First-principles data

Within DFT-r2SCAN, Mo3Sb7 [Im-3m] is found to have a reflectivity at 450 nm of 55 %, a reflectivity at 550 nm of 53 %, a reflectivity at 633 nm of 52 % and a reflectivity at 650 nm of 50 %.
Within DFT-r2SCAN, Ca1 La1 Pt10 [Pmmm, no. 47] is found to have an interband ε2 at 0.5 eV of 83, an interband ε2 at 0.75 eV of 47, an interband ε2 at 1 eV of 52, an interband ε2 at 1.25 eV of 39, an interband ε2 at 1.5 eV of 30 and an interband ε2 at 2 eV of 22.
Within DFT-r2SCAN, niobium monoarsenide [P63/mmc, no. 194] is found to have a niobium 4d occupation number per atom of 4.4, a centre of gravity of the occupied Nb 4d states with respect to the Fermi energy of -2.59 eV, an arsenic 4s occupation number per atom of 1.5, a centre of gravity of the occupied As 4s states with respect to the Fermi energy of -11.66 eV, an arsenic 4p occupation number per atom of 3.5 and a centre of gravity of the occupied As 4p states with respect to the Fermi energy of -3.87 eV.
Within DFT-HSE06, I2 S2 U1 [C2/m, no. 12] is found to have a calculated Eg^dir of 2.70 eV.
Ca1 Mn4 O12 Y3 [Pm, no. 6] was studied in r2SCAN+U, where its average QTAIM atomic volume of Ca equals 11.2 Å3, its average QTAIM atomic volume of Y equals 12.0 Å3, its average QTAIM atomic volume of Mn equals 7.3 Å3 and its average QTAIM atomic volume of O equals 12.1 Å3.
Cl5 Cs2 Fe1 [P21/c, no. 14] was studied in r2SCAN+U+rVV10, where its calculated energy band gap equals 1.8 eV.
Gd2YN3 [P-3m1] was studied in DFT-r2SCAN, where its L* (CIELAB colour) equals 59, its a* (CIELAB colour) equals 1, its yellowness (b*) equals 2 and its C*ab equals 2.
Within DFT-r2SCAN, Cr1 Sb2 Zr5 [I4/mcm, no. 140] is found to have a DOS at EF with SOC of 0.75 per eV per atom.
ordered SrGa0.5Al0.5 [P21/m, no. 11] was studied in DFT-r2SCAN, where its principal EFG component Vzz at the Ga site equals -4.87 ×10²¹ V/m², its asymmetry parameter η of the Ga EFG tensor equals 0.07, its abs(CQ) for Ga equals 20.1 MHz, its highest-frequency Ga NQR line equals 10.1 MHz, its principal EFG component Vzz at the Al site equals -1.21 ×10²¹ V/m² and its asymmetry parameter η of the Al EFG tensor equals 0.05.
Within r2SCAN+rVV10, K3 La2 Pu1 S6 [C2/m, no. 12] is found to have a principal EFG component Vzz at the La site of 6.31 ×10²¹ V/m², an asymmetry parameter η of the La EFG tensor of 0.04, an abs(CQ) for La of 31.4 MHz and a highest-frequency La NQR line of 6.73 MHz.
Within DFT-HSE06, Br2 Ca1 I2 K2 [Immm, no. 71] is found to have a calculated energy band gap of 4.1 eV.
Ga2 O6 Se1 [P42/mnm, no. 136] was studied in DFT-r2SCAN, where its in-plane electron effective mass m*ab equals 0.28 m0 and its effective electron mass in the c direction equals 0.24 m0.
Within DFT-r2SCAN, Mg1 Pd2 Sc2 [P4/mbm, no. 127] is found to have an interband ε2 at 0.5 eV of 86, an interband ε2 at 0.75 eV of 61, an interband ε2 at 1 eV of 35, an interband ε2 at 1.25 eV of 23, an interband ε2 at 1.5 eV of 18 and an interband ε2 at 2 eV of 12.
Zr2Ru5InB2 [P4/mbm] was studied in DFT-r2SCAN, where its unscreened Drude plasma energy equals 3.31 eV, its lowest unscreened intraband plasma energy over electric-field directions equals 2.60 eV, its position of the lowest plasmon resonance equals 14.05 eV, its total solar absorptance of an opaque surface equals 48 %, its luminous transmittance of a 10 nm thick film equals 22 % and its spectral width of the indefinite-permittivity range equals 0.00 eV.
Al1 Pd1 Si2 Sr1 [I-4m2, no. 119] was studied in DFT-r2SCAN, where its modulus of rigidity equals 56.6 GPa, its Young's modulus equals 141 GPa, its transverse contraction ratio equals 0.25, its ρ equals 4.94 g/cc, its bulk modulus −V(∂P/∂V) equals 93.7 GPa and its Ranganathan–Ostoja-Starzewski anisotropy index equals 0.14.
Within DFT-r2SCAN, BiPdSe [P3m1] is found to have a L* (CIELAB colour) of 86, an a* (CIELAB colour) of -4, a yellowness (b*) of 4 and a C*ab of 5.